Computed values

ZnSnO$_{2}$ [C2/m, monoclinic]
functional: r2SCAN meta-GGA
ρ: 6.718 g/cm3
mean nearest-neighbor separation: 2.089 Å
unit-cell parameter a: 11.71 Å
b lattice parameter: 3.067 Å
c-axis length: 6.352 Å
β angle of the conventional unit cell: 110.6 deg

CSi$_{11}$ [Cm, monoclinic]
functional: DFT (PBE)
ρ: 2.399 g/cm3
mean nearest-neighbor separation: 2.214 Å
unit-cell parameter a: 16.29 Å
b lattice parameter: 3.736 Å
c-axis length: 7.501 Å
β angle of the conventional unit cell: 103.3 deg

Al2SeS [P-6m2]
functional: PBE+D3(BJ)
ρ: 2.991 g/cm3
mean nearest-neighbor separation: 2.382 Å
unit-cell parameter a: 3.637 Å
c-axis length: 15.99 Å
average of the 4 shortest interatomic distances from the Al site: 2.428 Å

MgCo$_{4}$Ge [P$\bar{6}$m2, hexagonal]
functional: DFT (PBE)
ρ: 7.584 g/cm3
mean nearest-neighbor separation: 2.404 Å
unit-cell parameter a: 4.140 Å
c-axis length: 4.908 Å
average of the 11 shortest interatomic distances from the Mg site: 2.566 Å

Zr$_{4}$C$_{3}$Si [P6$_{3}$/mmc, hexagonal]
functional: r2SCAN meta-GGA
ρ: 6.065 g/cm3
mean nearest-neighbor separation: 2.370 Å
unit-cell parameter a: 3.348 Å
c-axis length: 24.20 Å
mean radius of the first coordination shell around the zirconium site: 2.343 Å

Cs3LuBr6 [Fm-3m]
functional: DFT (PBEsol)
ρ: 3.975 g/cm3
mean nearest-neighbor separation: 3.086 Å
unit-cell parameter a: 12.07 Å
average of the 6 shortest interatomic distances from the Lu site: 2.711 Å

WPF [P$\bar{6}$m2, hexagonal]
functional: PBE+D3(BJ)
ρ: 8.794 g/cm3
mean nearest-neighbor separation: 2.413 Å
unit-cell parameter a: 2.814 Å
c-axis length: 12.88 Å
average of the 3 shortest interatomic distances from the F site: 2.304 Å

LiHTa$_{2}$O$_{6}$ [R3, rhombohedral]
functional: DFT (PBE)
ρ: 7.827 g/cm3
mean nearest-neighbor separation: 1.774 Å
unit-cell parameter a: 4.900 Å
c-axis length: 14.26 Å
mean radius of the first coordination shell around the tantalum site: 1.970 Å